Simulation summary

triclinic Ta3S5 (P1); r²SCAN; plasma energy ħω_p 0.48 eV; RMS Fermi velocity 1.79 ×10⁵ m/s; product of resistivity and mean free path 437 ×10⁻¹⁶ Ω m²; smallest intraband plasma frequency 0.34 eV; Drude plasma energy (maximum over directions) 0.59 eV; ρλ product along the best axis 313 ×10⁻¹⁶ Ω m²